crystal	symmetry	functional	result
inverse spinel magnesium indium sulfide(103)	Imma	LDA	E_surf 0.67 J/m2
CsBaI3	Cmcm	HSE06	calculated E_gap 4.59 eV
IrNb9Se20	P-1	r²SCAN+rVV10	sliding energy barrier 2.79 meV Å⁻²; energy barrier for interlayer sliding at the more resistant gap if two exist 2.79 meV Å⁻²
PtV2S7	C2/m	r²SCAN+D4	site magnetic moment (max.) 0.29 μB; saturation magnetization 0.01 T; absolute value of the spin polarization at EF 8 %
ZrBi2	Pnnm	r²SCAN+rVV10	ρ 10.50 g/cm³; E_compound − E_competing phases -29 meV per atom; cohesive energy 4.08 eV per atom; DOS at the Fermi level 0.21 per eV per atom
ZrNb5C4	C2/m	r²SCAN	ρ 7.43 g/cm³; E_compound − E_competing phases 86 meV per atom; cohesive energy 7.46 eV per atom; DOS at the Fermi level 0.40 per eV per atom
Mg3HgTe4	P-43m	QSGW with the vertex	quasiparticle band gap from QSGW including vertex corrections 2.52 eV; vertex-corrected QSGW direct band gap 2.52 eV
LaS3	Cmcm	r²SCAN+D4	calculated E_gap 0.00 eV